DFT results

crystal & symmetry & system & theory & remark & result & measured \\
\hline
MgTa₄InC₂ & P6̄m2, no. 187 & - & TPSS & doubtful: it includes the strain energy of another functional's geometry & formation energy -0.40 eV per atom & - \\
TiRuAl & Amm2 & -1.5% uniaxial strain along [001] & DFT (r2SCAN) & - & density of states within about 0.4 eV of the Fermi level 0.951 states/eV per atom; energy relative to the unstrained cell 2.245 meV/atom; uniaxial stress, positive in tension -2.959 GPa & - \\
CdSc₂SiO₆ & R3, no. 146 & - & TPSS & - & calculated smallest direct gap 3.850 eV & - \\
Zr10Cu4InGa & Cmmm & at 10 GPa & DFT (PBEsol) & - & density of states within about 0.4 eV of the Fermi level 0.768 states/eV per atom & - \\
Sc₂C (discandium carbide) & P3̄m1, no. 164 & under 16 GPa & PET-OMAD-S (machine-learned potential) & - & volume 14.8 Å³ per atom & - \\
Pt2RhCo4Ni & P4/mmm & - & DFT (r2SCAN) & - & net magnetic moment 1.32 μB per atom & - \\
SiGe4C3 & I-42m & +4.5% biaxial strain in the (100) plane, other dimensions held & GFN1-xTB (tight binding) & - & calculated smallest direct gap 0.318 eV & - \\
MgSiB4 & Cmmm & - & WC & doubtful: it includes the strain energy of another functional's geometry & energy relative to the P6/mmm order -7.415 meV/atom & - \\
Co5In2Ni & R3m & - & DFT (PBEsol) & doubtful: the average over energy may be far from the value at the Fermi level itself, and can even change the other way & density of states within about 0.2 eV of the Fermi level 1.078 states/eV per atom & - \\
Ti₃VRu₂Si₄ & Amm2, no. 38 & under uniaxial strain of -1.5% in the [010] direction & DFT (r2SCAN) & - & volume 14.3 Å³ per atom & - \\
scheelite-type yttrium orthovanadate & - & under uniaxial strain of -4.5% in the [001] direction & optB88-vdW & - & calculated band gap 2.82 eV & unstrained YVO4 (I41/amd): optical gap 4.0 eV (absorption edge, approximate) \\
In₃GaTeS₃ & Pm, no. 6 & under biaxial strain of +1% in the (001) plane & DFT (r2SCAN) & - & calculated smallest direct gap 1.693 eV & - \\